Calculated properties

the dissociation of WFCl$_3$ into WFCl$_2$ and Cl in the gas phase was studied in B2GP-PLYP-D3(BJ)//ωB97X-D3(BJ) (remark: not checked against measurements), where its energy required to break the bond at T = 0 K equals 3.85 eV.